- InGa2Al2As5 in I-4m2: DFT-PBEsol bulk modulus 67 GPa
- V2GaC in R3m: DFT-PBEsol bulk modulus 190 GPa
- Ag3Au3TaNbS8 in C222: PET-MAD-S 1.6 (machine-learned potential) bulk modulus 27 GPa
- Be4Te3O in P-43m: SevenNet-0 (machine-learned potential) bulk modulus 63 GPa
- Sc6Se3Te2O in C2/m: DFT-PBEsol bulk modulus 79 GPa
- Cd3HgZn2Se6 in P3m1: PET-OMat-S (machine-learned potential) bulk modulus 47 GPa
- K3RbCu2Sb2 in Pm: MACE-MPA-0 (machine-learned potential) bulk modulus 20 GPa
- TiNb2Mo3 in Cmmm: PET-OMat-S (machine-learned potential) bulk modulus 195 GPa
- CoPtAl2 in P2_1: DFT-PBEsol bulk modulus 180 GPa
- NbIrCuAl in F-43m: HISS bulk modulus 226 GPa
- KSe8 in I4/mmm: MACE-MPA-0 (machine-learned potential) bulk modulus 18 GPa
- La2Cu2GeSn in P-6m2: SevenNet-l3i5 (machine-learned potential) bulk modulus 64 GPa
- Sc8Si3C3 in C2: DFT-PBEsol bulk modulus 72 GPa
- Ca2PdSe in R-3m: MACE-MPA-0 (machine-learned potential) bulk modulus 43 GPa
- ZrTaSe2Te2 in P3m1: rVV10 bulk modulus 35 GPa
- Cs2TeCl4Br2 in I4/mmm: hybrid DFT (HSE06) bulk modulus 8 GPa